subsurface interstitial F under the Si-terminated ZrSi2(021) surface, axes c < a < b, the most weakly bound atom of an adsorbed layer of 4.9 F atoms/nm² (3 per cell), with the others left on the surface, most stable site 2.58 to 5.16 Å deep
functional: rev-vdW-DF2
remark: this method missed its lab check on pure metals
energy relative to F on the surface: 2.72 eV